Computed values

rutile O2Ti in P42/mnm, tetragonal, rhenium-for-titanium substitution (ReTi)
functional: r²SCAN
Bader charge of the Re atom in charge state +3: 3.16 e
Bader charge of the Re atom in charge state +2: 2.91 e
Bader charge of the Re atom in charge state +1: 2.66 e
Bader charge of the Re atom in charge state 0: 2.40 e
Bader charge of the Re atom in charge state -1: 2.19 e
Bader charge of the Re atom in charge state -3: 1.99 e

a-In–Ga–Zn–O with cation ratio In:Ga:Zn = 1:1:2, O atom (bonded to 2 In, 1 Ga and 1 Zn; 2.93 Å from the defect) at an O vacancy (charge +2; the missing O was bonded to 2 In and 2 Zn; nearest metals Zn at 2.3 Å, In at 2.3 Å, In at 2.3 Å, Zn at 2.8 Å and Zn at 3.2 Å)
functional: LAK on r²SCAN geometries
remark: such values missed their lab check; a learned potential made the glass
¹⁷O quadrupolar coupling constant C_Q: -1.94 MHz

alpha-OSn, complex of a sodium-for-tin substitution and hydrogen in an interstitial position (Na_{Sn}–H_{i}), charge 0, C1 symmetry, local vibrational mode: the highest of 3, mainly a stretch of O-H
functional: r²SCAN
harmonic frequency shift on replacing the defect's hydrogen with deuterium: -917.8 1/cm
harmonic H/D frequency ratio with the defect's H replaced by D: 1.374
¹⁶O → ¹⁸O isotope shift of the harmonic frequency for an O atom 0.98 Å from the defect H atom: -11.1 1/cm

one-electron aqueous reduction converting [WOCl(OH)3(H2O)]⁻ into [WCl(OH)5]²⁻
functional: ωB97M-V/C-PCM//B3LYP-D4 with no outer waters and a literature proton hydration energy
remark: the same calculation in ωB97M-V/SMD missed its lab check
standard redox potential (vs. SHE): -1.57 V